DFT results

ordered PbSe0.875Te0.125 (space group #12), (100)-plane biaxial strain: -1% | r²SCAN | length of lattice vector a: 15.37 Å | unit cell dimension b: 8.710 Å | unit cell dimension c: 7.550 Å | calculated density: 8.131 g cm⁻³ | average nearest-neighbor distance ⟨dNN⟩: 3.083 Å | shortest center-to-vertex distance in the Te coordination polyhedron: 3.185 Å